Calculated properties

Q: What does r²SCAN give for orthorhombic Rh6Ti5Zr (Cmmm, orthorhombic)?
A: The electronic DOS at the Fermi energy is 0.78 per eV per atom.